DFT results

Formula & Case & Functional & Net spin on the atom (in its Voronoi cell) [electrons] \\
\hline
GaP & Cr$_{\mathrm{Ga}}$ defect, charge -2, spin 5/2, about Td symmetry, nucleus: Cr with 4 P at 2.40 Å, part of the defect and with the most spin & DD-PBE0 on HSE06 geometries & 4.108 \\